At the transition-state theory on rev-vdW-DF2//r²SCAN+rVV10 level, the reaction OMe* + RuO4 → RuO4(OMe)* (bound by one of its O in the place of that OMe) on OCH<sub>3</sub>-terminated α-cristobalite SiO<sub>2</sub>(101) (4.9 OCH<sub>3</sub>/nm²) (1.63 nm² periodic slab, gas held at 10 Pa) (remark: this method missed its lab check on sticking probabilities; with estimated vibrations) shows a log10 of the surface reaction rate constant relative to the adsorbed state, k in s⁻¹, T = 250 °C of -0.2.

According to rev-vdW-DF2//r²SCAN+rVV10, Mo(CO)6 adsorbed on a full inhibitor layer of bis(dimethylamino)dimethylsilane (bound by SiMe2(NMe2)2 → SiC4H12N* + C2H6N*; 1.1 per nm²) on clean (100) surface of TiN (1.78 nm² supercell) (remark: not checked against measurements) has a molecular ΔE<sub>ads</sub> (negative for binding) of -0.43 eV.

According to optB88-vdW//r²SCAN+rVV10, the reaction Hf(MeCp)2Me(OMe) → Hf(MeCp)2(OMe)* + Me* (Hf(MeCp)2Me(OMe) = methoxo(methyl)bis(methylcyclopentadienyl)hafnium) at a full inhibitor layer of aniline (bound by aniline → C6H6N* + ½ H2; 2.7 per nm²), less one molecule per cell, on clean (110) surface of tungsten (1.48 nm² supercell) (remark: not checked against measurements; a lower path may exist; an unconfirmed saddle) has a transition-state energy relative to the separated reactants of -0.13 eV, an activation energy from the adsorbed state of 1.15 eV and a transition-state energy difference between the inhibited and uninhibited surfaces (inhibited − uninhibited, each at its best site) of 2.28 eV.

According to transition-state theory on rev-vdW-DF2//r²SCAN+rVV10, the reaction O-H* + ZrCl4 → O-ZrCl3* + HCl at a full inhibitor layer of aniline (bound by aniline + OH* → C6H6N* + H2O; 4.2 per nm²), less one molecule per cell, on amorphous HfO<sub>2</sub> with 6.7×10¹⁴ OH/cm² (1.19 nm² periodic slab, gas held at 10 Pa) (remark: not checked against measurements; one patch of a glass that a learned potential made; with estimated vibrations) has a k<sub>B</sub> T² d ln k/dT for the reaction from the adsorbed state at 250 °C of 1.12 eV, a log10 of the surface reaction rate constant relative to the adsorbed state, k in s⁻¹, T = 250 °C of 2.3, a base-10 logarithm of the reverse rate coefficient in s⁻¹ at 250 °C of 11.6 and a log10 of the reaction probability per surface collision at 250 °C of -3.4.

According to r²SCAN+rVV10, the reaction C4H9S* → C4H8S + H* at a full inhibitor layer of diethyl sulfide (bound by Et2S → C4H9S* + ½ H2; 2.7 per nm²) on clean (111) surface of copper (1.48 nm² supercell) has a Bader partial charge on the reacting S atom in the transition-state structure of 0.03 e and a Bader partial charge on the reacting H atom in the transition-state structure of -0.15 e.

At the r²SCAN+rVV10 level, the reaction [C4H9S]* + Ru(EtCp)2 → EtCp* + [C4H9S]Ru(EtCp) (Ru(EtCp)2 = bis(ethylcyclopentadienyl)ruthenium) at a full inhibitor layer of butanethiol (bound by BuSH → C4H9S* + ½ H2; 5.7 per nm²), less one molecule per cell, on O-precovered Ru(0001) (θ = 0.25 ML, hcp hollows, 2×2 structure) (1.76 nm² supercell) (remark: not checked against measurements; an inhibitor lifts off the surface, over an unknown barrier; from a constrained structure, not a true saddle; the reference layer relaxed to a lower form) shows a transition-state energy relative to the separated reactants of 4.50 eV and an activation energy from the adsorbed state of 5.10 eV.

According to rev-vdW-DF2//r²SCAN+rVV10, the reaction O-H* + MoO2(acac)2 → O-MoO2(acac)* + Hacac (MoO2(acac)2 = bis(acetylacetonato)dioxomolybdenum) at a full inhibitor layer of bis(dimethylamino)dimethylsilane (bound by SiMe2(NMe2)2 + H* → SiC4H12N* + C2H7N; 1.8 per nm²), less one molecule per cell, on amorphous Al<sub>2</sub>O<sub>3</sub> with 7.2×10¹⁴ OH/cm² (1.11 nm² supercell) (remark: not checked against measurements; one patch of a glass that a learned potential made; the slab has a lower form) has a reaction energy from the separated reactants to the adsorbed products of -1.48 eV and a reaction energy including product desorption, relative to the separated reactants of -0.75 eV.

At the rev-vdW-DF2//r²SCAN+rVV10 level, the reaction Ru(PhEt)* + H2 → Ru(PhEt)(H2) (which leaves the surface, with the co-reactant's H-H bond parted) on amorphous Si3N4 with 4.3 NH2 and 4.3 NH per nm², carrying the product of Ru(PhEt)(Et-chd) → Ru(PhEt)* + Et-chd (1.16 nm² supercell) (remark: not checked against measurements; a higher saddle may lie on the way; a lower path may exist; a spin crossing wasn't calculated; includes a rearrangement of the surface; its edge-sharing tetrahedra may be unusually reactive; its electronic state is in doubt; one patch of a glass that a learned potential made; the precursor's own reaction is doubtful; the reference surface relaxed to a lower form; the slab has a lower form; the surface rearranged as it relaxed) shows an activation energy from the adsorbed state of 0.29 eV.

At the r²SCAN+rVV10 level, the reaction Cl* + Si3H8 → SiH3* + SiH2(SiH3)Cl on Si(100)-(2×1) with two Cl per dimer, one on each dimer atom (1.18 nm² supercell) (remark: this method missed its lab check on barriers; a higher saddle may lie on the way; a lower path may exist; other bonds change too; the saddle covers only part of the step) shows an activation energy from the adsorbed state of 1.62 eV and a transition-state energy relative to the separated reactants of 1.32 eV.